{"compound": "NaHf₃Te₆", "space_group": "P-3m1, no. 164", "method": "optB86b-vdW", "E_form [eV/atom]": -0.84}